Calculated properties

Sr2Ni3 (P-3m1), (10-10) surface, 3.5 Å film
functional: GGA-PBEsol
surface energy γ: 1.21 J/m2

LaIrPdGa₂(100) surface (P4/nmm, no. 129), 8.5 Å thick film
functional: MS0
remark: doubtful: it includes the strain energy of another functional's geometry
surface energy γ: 1.22 J/m2